- amorphous In-Ga-Zn oxide (In:Ga:Zn = 1:3:6), H atom (neighbours Zn at 1.57 Å (which has 3 O), Zn at 1.72 Å (3 O); nearest O at 2.89 and 2.90 Å) at an O vacancy holding two H (charge 0; as two H on metals; the missing O was bonded to 1 Ga and 3 Zn; nearest metals Zn at 2.0 Å, Zn at 2.1 Å, Ga at 2.6 Å, Zn at 2.8 Å and Zn at 3.3 Å): r²SCAN (remark: such values missed their lab check, which had only other elements; a learned potential made the glass) C_Q(²H) 0.067 MHz, η$_{Q}$ 0.51
- amorphous SiO$_{2}$ surface with an OH density of 4.1 nm⁻², reaction O-H* + Ru(EtCp)(NC4H4) → O-Ru(EtCp)* + pyrrole (Ru(EtCp)(NC4H4) = (ethylcyclopentadienyl)(pyrrolyl)ruthenium) at a full inhibitor layer of bis(dimethylamino)dimethylsilane (bound by SiMe2(NMe2)2 + H* → SiC4H12N* + C2H7N; 2.1 per nm²), surface cell area 1.45 nm²: ωB97M-V//r2SCAN+rVV10 (remark: not checked against measurements; one patch of a glass that a learned potential made; the slab has a lower form) reaction energy before product desorption, relative to the separated reactants 0.34 eV, ΔE, separated reactants → separated products 1.28 eV
- aluminum arsenide [F-43m, #216], shear displacement of 1/2[1-10] across the (111) slip plane, on the shuffle plane, electron density n$_{e}$ = 2×10²⁰ /cm³ (free carriers): HSE06 on r2SCAN geometries (remark: not checked against measurements) unstable stacking energy, atoms relaxed only perpendicular to the fault plane 1198 mJ/m²
- Rh(111) + 1.0 Br nm⁻² (terrace), etch step *RhBr2 + *Br → RhBr3(g) (the Rh is an adatom, and takes Br from the terrace), 0.99 nm² supercell: rev-vdW-DF2//r2SCAN+rVV10 (remark: not checked against measurements; its electronic state is in doubt; r2SCAN+rVV10's magnetism here may be an artefact) energy change to the adsorbed product in its lowest-energy binding mode found 0.24 eV
- thermal ALD of RhAl on Al/Rh-terminated RhAl(110) from [RhCl(CO)2]2, then Al(N(CH3)2)3, then H2, doses: 10 Pa for 2 s then 100 Pa for 10 s then 100 Pa for 10 s, with 5 s purges: a mean-field microkinetic model on rev-vdW-DF2 (worse than guessing on published processes) (remark: this model missed its lab check; growth from the precursor alone may be false; the model has no sink for the precursor's carbon, so any that stays limits growth; unlimited, CVD-like growth from an endless supply of gas, off the film's composition; the amount may depend on the film's assumed reach) net number of Al atoms deposited per unit area per cycle at 400 °C 580 atoms/nm², net number of Rh atoms deposited per unit area per cycle at 400 °C 280 atoms/nm²
- C$_{2}$H$_{5}$* + O* -> CH$_{3}$CH* + OH* on Mo (110): rev-vdW-DF2 (remark: this method missed its lab check) E$_{a}$ relative to separately adsorbed reactants 1.34 eV
- bare α-Al2O3(0001), surface O atom (bonded to 3 Al, and to Ti of the adsorbate; 0.1 Å below the adsorbate-free surface's top heavy atom; O-Al 1.82 to 2.07 Å, O-adsorbate Ti 1.96 Å; one of 2 alike) beside intact adsorbed TiCl4, coverage 0.73 per nm²: r2SCAN on r2SCAN+rVV10 geometries (remark: partly dissociated, with a bond stretched by over 18%) initial-state Bader charge of O (no core hole) -1.50 e, final-state Bader charge of O, including the core-hole charge -0.92 e, initial-state O 1s CLS range over like atoms (max − min) 0.10 eV
- H interstitial in amorphous Ga-Zn-O (Ga:Zn = 5:1), average of all samples: HSE06 (relaxed in HSE06) (remark: a learned potential made the glass; not checked against measurements; the RPA puts such levels lower in energy) E$_{c}$ − E(+1/-1) between the ground-state sites of the two charge states (q = -1: hydride only) -0.26 eV, energy separation E$_{C}$ − E$_{T}$ for the +1/-1 transition between the lowest-energy sites of the two charge states -0.16 eV
- PtIn2 [Fm-3m], r2SCAN structure: LAK Sharvin conductance per unit area through the (001) plane 0.794 ×10¹⁵ S/m², Sharvin conductance per unit area through the (110) plane 0.761 ×10¹⁵ S/m², Sharvin conductance per unit area through the (111) plane 0.796 ×10¹⁵ S/m²
- clean AlN(10-10), C atom (in C3H9Si; bonded to 3 H and Si; one of 2 alike) of reacted SiMe4 (split into C3H9Si (on Al and N) and CH3 (on Al)), areal coverage of 1.08 per square nanometer: r2SCAN+rVV10 (remark: other products may be lower) C–H bond length 1.09 angstrom, C–Si bond length 1.87 angstrom, z coordinate relative to the highest non-hydrogen atom of the slab without adsorbate 2.8 angstrom
- SiO$_{2}$/Si$_{0.5}$Ge$_{0.5}$(001) system with the in-plane lattice parameter fixed to that of Si, model's 7 Si atoms bonded to three Si and one Ge in the Si0.5Ge0.5 in a stack: PBEsol on HSE06 geometries (remark: atoms' shifts narrowly missed their lab check; one small model of the interface; the alloy is an ordered stand-in; the frozen core made Si's shifts 12% too large in test molecules) average Si 2p binding-energy shift in the initial-state approximation, referenced to the mean of the silicon atoms inside the Si$_{0.5}$Ge$_{0.5}$ -0.24 eV, minimum initial-state ΔBE(Si 2p) vs. mean line in the Si$_{0.5}$Ge$_{0.5}$ interior -0.41 eV, maximum initial-state Si 2p binding energy shift relative to the average line inside the Si$_{0.5}$Ge$_{0.5}$ -0.04 eV
- polar orthorhombic (Pca21) Hf0.5Zr0.5O2 with Sc on 3.12% of the cation sites and Ta on 3.12% of the cation sites, stress-free, one quasi-random Hf15Zr15ScTaO64 cell: r²SCAN (remark: not checked against measurements) arithmetic mean of the Voigt and Reuss bulk moduli 210 GPa, G$_{H}$ 112 GPa